Calculated properties

At the PBEsol level, 27R-silicon carbide (R3m) (+2.4% (0001) biaxial strain, out-of-plane dimension fixed) shows a mean electron mass of 0.38 m_e. In experiments on unstrained SiC (6H, P63mc), the electron mass is 0.69 m_e.
At the PET-OMat-S (machine-learned potential) level, In4As3P (P-43m) (biaxially strained by +1.6% in the (001) plane) shows an energy relative to the unstrained cell of 3.291 meV/atom and a mean in-plane stress, positive in tension of 1.126 GPa.
At the PBEsol level, Hg5Se4Te (I-4m2) shows a volume of 30.1 Å³/atom.
At the PBE+U level, Zn3InMnO6 (Cm) shows a computed gap between filled and empty bands at the mesh's k-points, which can be wider than the band gap (0 if under 0.1 eV) of 0.47 eV.